DFT results

Formula & Space group & Case & Functional & Remark & Density of states N(E) averaged over approximately E$_F$ ± 0.4 eV [states/eV per atom] \\
\hline
ZrTiNbN3 & Imm2 & neutral Ti vacancy, 30-atom cell & DFT-r2SCAN & - & 0.376 \\
TiTaAl$_2$ & Pmmm & - & DFT-PBE & - & 0.633 \\
WGeSi & I4mm & - & rev-vdW-DF2 & doubtful: the average over energy may be far from the value at the Fermi level itself, and can even change the other way & 0.197 \\
hcp Cd & P63/mmc & Ag substituting for Cd, under +2% of biaxial strain in the (0001) plane, 4.17% Ag & optB88-vdW & - & 0.340 \\
W3MoS4Te4 & Pm & P substituting for S (site 2 of 4), 1 in 8 & DFT-r2SCAN & - & 0.235 \\
Hf$_4$CN$_3$ & R$\bar{3}$m & - & DFT-PBEsol & - & 0.241 \\
Pt$_2$GeSi & P2$_1$/m & Zn$_{Pt}$ (site 2 of 2), 25% Zn-doped & DFT-PBEsol & - & 0.282 \\
CoCuGa$_3$ & P3m1 & Ir$_{Co}$, sublattice concentration 1/6 & DFT-PBEsol & - & 0.328 \\